At the DFT-PBE level, TlAlNP [R3m] (under 3 GPa) (remark: doubtful) shows a mean Fermi velocity of 7.808 10⁵ m/s.

According to DFT-PBEsol, Ge5Sn [P2/m] has a density of states within about 0.4 eV of the Fermi level of 0.077 states/eV per atom.